DFT results

amorphous phase of InGaZnO4 (270 K/ps quench), Zn atom (bonded to 5 O; 3.45 Å from the defect) at an O vacancy holding one H (charge -1; as H on metal; the missing O was bonded to 2 In and 2 Ga; nearest metals Ga at 1.8 Å, Ga at 2.3 Å, In at 2.5 Å, Zn at 3.4 Å and In at 3.5 Å) | r²SCAN (remark: not checked against measurements; a learned potential made the glass; the structure isn't a minimum in HSE06; it may ionize in a larger cell; metals trap two of the electrons, and in HSE06 such forms are almost never as stable as charge +1; includes a lasting rearrangement of the glass; without the cell's charged background, about 0.2 eV higher per unit of positive charge; with the core hole its sign may differ) | initial-state Zn 1s binding-energy shift (relative to its element's mean in the defect-free film) -0.20 eV | initial-state Zn 1s binding-energy shift (relative to the same atom without the defect) -0.09 eV
gas-phase reaction TaCl2(NH2)3 → TaCl2(NH2)2 + NH2 | PBE0-D3(BJ) | Ta-N distance to the leaving ligand in the reactant 1.980 Å | total Wiberg-Mayer bond order to the leaving ligand 1.03 | relaxed force constant of the bond that breaks 350 N/m | Bader charge on the leaving ligand in the reactant -0.52 e | electronic dissociation energy to unrelaxed fragments 444 kJ/mol
gas-phase reaction Ta(NEt)Me3 → Ta(NEt)Me2 + Me | ωB97M-V//PBE0-D3(BJ) | bond dissociation enthalpy at 298 K 341.3 kJ/mol | Gibbs energy of reaction at 298 K and 1 bar 297 kJ/mol | Gibbs energy of reaction at 500 K and 1 bar 265 kJ/mol | Gibbs energy of reaction at 700 K and 1 bar 234 kJ/mol
interstitial C in a stack of orthorhombic Hf0.5Zr0.5O2 between TiN(111) electrodes with 5.6 more O per nm², 1.4 Å from the outermost electrode layer at interface 1, areal density 6.3×10¹³ cm⁻² | LAK (remark: one site in one model; the defect moves or rebonds away from this site; not checked against measurements) | formation energy at the electrode's Fermi level (against graphite) -0.98 eV
*CH3CHCH3 → *CH3CCH3 + *H on t-WSi2(112) (tetragonal phase, Si-terminated) | RPBE//rev-vdW-DF2 (remark: not checked against measurements) | reaction energy (each species adsorbed separately) 0.72 eV
aqueous-phase reaction of HF2⁻ with SiH2(SiH3)-SiH3 (Si cluster model) that breaks the Si-Si bond, 1 M etchant, 3 more waters treated explicitly, associative channel, distinct from the lowest-lying path found | PBE0-D3(BJ)/SMD//B3LYP-D4 (remark: this method missed its lab check) | Gibbs energy barrier at 25 °C (largest rise from the reactants or any minimum reached first) 117.2 kJ/mol
reaction of H3O⁺(aq) with the SiO2 model cluster Si(OH)2F-OSi(OH)3 that hydrolyzes the Si–O bond, 3 additional explicit H₂O, etchant at 1 mol L⁻¹, associative reaction path | ωB97M-V/SMD//B3LYP-D4 (remark: this method missed its lab check; probably too high, as the hydronium must stay beside the bond) | electronic energy of the third intermediate relative to the separated reactants (adduct) -8.5 kJ/mol | electronic energy of the fourth transition state relative to the separated reactants (Si-O breaks) -7.2 kJ/mol | electronic energy of the product complex relative to the separated reactants -34.5 kJ/mol
the gas-phase dissociative electron attachment e⁻ + WSCl3 → WCl3⁻ + S | CCSD(T)//ωB97X-D3(BJ) (remark: not checked against measurements; a large triples correction) | thermochemical threshold energy at 0 K 3.09 eV
gaseous ZnMe2(py), py: pyridine | PBE0-D3(BJ) | dipole moment 5.19 D | HOMO energy -6.37 eV | theoretical HOMO-LUMO gap 4.82 eV | zero-point energy 423.1 kJ/mol | standard entropy at 298 K 437 J/(mol K) | harmonic wavenumber of the strongest infrared band 695 cm-1
gaseous Mo(SiH2ClO)Cl5 | ωB97X-D3(BJ) | dipole moment 1.60 D
Ca+Ge co-substituted rocksalt AlN (cation-site fractions: 12.5% Ca, 12.5% Ge), fully relaxed, single Al36Ca6Ge6N48 SQS | HSE06 on r2SCAN+rVV10 geometries (remark: not checked against measurements) | highest filled level relative to the wurtzite phase's (aligned at the anions) 0.39 eV | lowest empty level relative to the wurtzite phase's (aligned at the anions) 0.08 eV
wurtzite Al0.83Sc0.17N with Gd on 8.33% of the cation sites, stress-free, one quasi-random Al36Sc8Gd4N48 cell | PBEsol (remark: not checked against measurements) | lattice constant a 3.253 Å | lattice constant c 5.041 Å